Calculated properties

[PBE0-D3(BJ)] the gas-phase reaction TiCl(OH)3 → Ti(OH)3 + Cl: reactant Ti-Cl distance to the leaving group = 2.223 Å, total Wiberg-Mayer bond order to the leaving ligand = 0.89, inverse compliance constant of the breaking bond = 226 N/m, sum of Bader atomic charges over the leaving ligand in the reactant = -0.62 e, electronic dissociation energy to unrelaxed fragments = 454 kJ mol⁻¹